Computed values

Formula & Theory & Shortest O–Co bond length between adsorbate and surface [Å] & d_O–C of the adsorbed species [Å] & d_C–H of the adsorbed species [Å] \\
\hline
HCOO adsorbed on Co(0001) & rev-vdW-DF2 & 1.97 & 1.27 & 1.11 \\